First-principles data

Compound  Symmetry  System  Method  Result
TiTa2NbRu4  Cmmm  -  SCAN  density of states within about 0.2 eV of the Fermi level 0.854 states/eV per atom
CuAlCr4S8  No. 216  -0.75% isotropic strain within the (001) plane  PBE0  net magnetic moment 0.86 μB/atom
Li2La2Si2Ge  Cmc21  -  HSE06+D3(BJ)  calculated band gap 0.00 eV
TiMoC2  P4/mmm  -  DFT (PBEsol)  density 6.992 g/cm³; mean distance to the nearest neighbour 2.143 Å; lattice constant a 3.049 Å; lattice constant c 4.287 Å; mean distance from the Ti site to its 6 nearest neighbours 2.152 Å